Simulation summary

YMn7O12 in Im-3, neutral O vacancy, 40-atom cell / HSE06 hybrid DFT (remark: not the ground state; doubtful: the result may owe much to the strain of another method's geometry) / total magnetic moment per cell 56.74 μ_B
Ba2WO3F4 in #9, Br(F) defect (site 3 of 4), 1 of 16 replaced / DFT (PBEsol) (remark: doubtful: the cell isn't fully relaxed) / ΔE_sub 2.86 eV